Computed values

According to r2SCAN+rVV10, a Cl atom (in CH3Cl2HfO; bonded to Hf; Cl-Hf 2.34 Å) of the adsorbed product of the step O-HfCl3* + MeOH → O-HfCl2(OMe)* + HCl (earlier: HfCl4 binds at O-H and loses Cl as HCl) on (101) face of alpha-cristobalite SiO$_{2}$ carrying 4.9 hydroxyls per square nanometre as single silanols (coverage = 0.61/nm2) (remark: the product may have lower forms) has a z − z(top heavy atom of the adsorbate-free surface) of 2.8 Å.
At the r2SCAN+rVV10 level, an O atom (in O2; bonded to O, and to 2 Hf of the surface; O-O 1.40 Å, O-surface Hf 2.23 to 2.67 Å) of reacted O3 (split into O2 (on Hf) and O (on Hf and O)) on clean m-HfO$_{2}$(001) (coverage = 0.95/nm2) (remark: the surface is metastable, as it has a lower form; other products may be lower) shows a z − z(top heavy atom of the adsorbate-free surface) of -0.4 Å.
According to r2SCAN+rVV10, an F atom (bonded to Mo; F-Mo 1.84 Å) of intact adsorbed MoF6 on (111)-oriented TiN with O on every N site of the next growth layer and H attached to one of every three such O atoms (coverage = 1.08/nm2) (remark: an idealized termination; may be in another magnetic state; a bond of the surface opens) has a z − z(top heavy atom of the adsorbate-free surface) of 3.5 Å.
At the r2SCAN+rVV10 level, an N atom (bonded to 2 C and Zr; N-C 1.45 Å, N-Zr 2.11 Å) of intact adsorbed ZrCp(NMe2)3 on (2×2)-O_fcc/Ir(111) at θ_O = 0.25 (coverage = 0.98/nm2) shows a z − z(top heavy atom of the adsorbate-free surface) of 4.2 Å.
At the r2SCAN+rVV10 level, a Cl atom (bonded to Hf; Cl-Hf 2.35 Å) of intact adsorbed HfCl4 on pristine surface of amorphous Al$_{2}$O$_{3}$ (coverage = 0.90/nm2) (remark: one small patch, and a learned potential made the glass; at best metastable, as a reacted form is lower) shows a z − z(top heavy atom of the adsorbate-free surface) of 3.9 Å.
According to r2SCAN+rVV10, an F atom (bonded to C; F-C 1.38 Å; one of 2 alike) of intact adsorbed hexafluorobutadiene on bare Ru(0001) (coverage 0.99 per nm²) has a z − z(top heavy atom of the adsorbate-free surface) of 3.0 Å.
At the r2SCAN+rVV10 level, a Ti atom (bonded to 4 I, and to 2 Ru and 2 Al of the surface) of intact adsorbed TiI4 on bare RuAl(110) surface (coverage = 1.00/nm2) (remark: partly dissociated, with a bond stretched by over 18%; at best metastable, as a reacted form is lower) shows a z − z(top heavy atom of the adsorbate-free surface) of 2.0 Å.
According to r2SCAN+rVV10, a Ti atom (in Cl3Ti; bonded to 3 Cl, and to 3 Si and 4 Ni of the surface) of reacted TiCl4 (split into Cl3Ti (on Ni and Si) and Cl (on Si)) on bare NiSi(010), in the setting Pnma, whose b is the shortest axis (coverage 0.89 per nm²) (remark: the thin slab distorts; the surface is metastable, as it has a lower form; other products may be lower) has a z − z(top heavy atom of the adsorbate-free surface) of 0.9 Å.
At the r2SCAN+rVV10 level, an F atom (bonded to W, and to Ti of the surface; F-W 2.12 Å, F-surface Ti 2.05 Å; one of 2 alike) of intact adsorbed WF6 on bare C54-TiSi2(001) (coverage 0.64 per nm²) (remark: the thin slab distorts; the surface is metastable, as it has a lower form; at best metastable, as a reacted form is lower) shows a z − z(top heavy atom of the adsorbate-free surface) of 1.9 Å.
According to r2SCAN+rVV10, a Cl atom (bonded to Ta; Cl-Ta 2.28 Å; one of 2 alike) of intact adsorbed TaCl5 on CoSi$_{2}$(111) without adsorbates, its outer trilayer consisting of one Co plane between two Si planes (coverage = 0.91/nm2) (remark: at best metastable, as a reacted form is lower) has a z − z(top heavy atom of the adsorbate-free surface) of 2.7 Å.
According to r2SCAN+rVV10, a Cl atom (in Cl3W; bonded to W, and to 2 Mo of the surface; Cl-W 2.68 Å, Cl-surface Mo 2.60 to 2.68 Å) of the adsorbed product of the step WCl4* → WCl3* + Cl* (earlier: WCl5 dissociates at its bond to Cl) on bare Mo(110) (coverage 0.89 per nm²) (remark: the product may have lower forms) has a z − z(top heavy atom of the adsorbate-free surface) of 2.3 Å.